First-principles data

r2SCAN with spin–orbit coupling run on L12 TiCo3 (space group Pm-3m) finished: local orbital moment on Ti for spin quantisation along the a axis = -0.013 Bohr magnetons, local orbital moment on Co for spin quantisation along the a axis = 0.056 Bohr magnetons
r2SCAN run on La2CdRhO6 (space group P21/c) finished: 5d-projected electron count per La site in the occupied bands = 1.2, barycentre of the filled part of the La 5d band referenced to the valence band edge Ev = -3.65 eV, 4f-projected electron count per La site in the occupied bands = 0.2, barycentre of the filled part of the La 4f band referenced to the valence band edge Ev = -2.64 eV, 4d-projected electron count per Cd site in the occupied bands = 9.9, barycentre of the filled part of the Cd 4d band referenced to the valence band edge Ev = -7.73 eV
r2SCAN+U run on Mn2InPaO6 (space group R3, rhombohedral) finished: magnetic moment per atom = 0.0 μB/atom
r2SCAN+U run on BaYMnO4 (space group Pnma, orthorhombic) finished: electron effective mass along b = 0.56 m₀, c-axis electron effective mass = 6.8 m₀